Computed values

At the r2SCAN+rVV10 level, the reaction S(g) → S(surface) on initially bare Cu(100), after adsorbing 7.9 S per nm² (1.01 nm² cell) (remark: this method missed its lab check) shows a mean reaction energy (from zero up to this coverage) of -4.70 eV.